First-principles data

* InB2N2P (space group I-4m2): GGA-PBEsol formation energy -0.08 eV per atom
* Cr (space group Im-3m): revPBE density of states within about 0.2 eV of the Fermi level 0.673 states/eV per atom, mean Fermi velocity 5.442 10⁵ m/s
* Au (space group Fm-3m): r²SCAN elastic constant C44 26.14 GPa, Drude plasma energy (mean over directions) 9.143 eV, resistivity times mean free path, ρλ (mean over directions) 8.508 10⁻¹⁶ Ω m², Poisson's ratio (Hill average) 0.443, longitudinal speed of sound in a polycrystal 3.096 km/s, transverse speed of sound in a polycrystal 0.993 km/s [measured: C44 = 42 GPa (fcc), plasma energy = 9 eV (Drude, interband term separate), Poisson's ratio = 0.42 (fcc, as drawn), longitudinal speed of sound = 3.24 km/s (approximate), transverse speed of sound = 1.18 km/s]
* strontiofluorite (SrF2), at 10 GPa: PET-OMAD-S (machine-learned potential) mean lattice thermal conductivity at 300 K 21.47 W/(m K), mean lattice thermal conductivity at 300 K with a single isotope of each element 21.54 W/(m K) [measured: SrF2 (cubic, Fm-3m) at ambient pressure: thermal conductivity = 8.3 W/(m K) (single crystal, 300 K)]